First-principles data

When the (11-20) surface of LaYO3 (space group P3m1) (7.6 Å film) is calculated with HSE06@PBE, the electron affinity is 1.07 eV.

When the (10-10) Ti3Ta3Ru4Cu2 surface (space group No. 164) (7.6 Å thick) is calculated with r2SCAN, the calculated band gap is 0.00 eV.

We ran PET-MAD-S 1.6 (machine-learned potential) on the (100) surface of TaZrCu (space group I4mm) (5.8 Å film) and found that its surface energy is 2.12 J/m2.

We ran LDA on the (001) PtNi3 surface (space group No. 12) (8.5 Å thick) (remark: doubtful: it includes the strain energy of another functional's geometry) and found that its surface energy is 2.67 J/m2.